MACE-MPA-0 (machine-learned potential) gives a neutral Sc monovacancy in ScMnAlS4 in Imma, #74 (28-atom cell, chemical potentials of the pure elements) a defect formation energy of 5.31 eV.
PBEsol gives a neutral C antisite on the Cl site (site 1 of 3) in Sr6CSeCl6 in P4/mmm, #123 (28-atom cell, chemical potentials of the pure elements) a defect formation energy of 7.86 eV.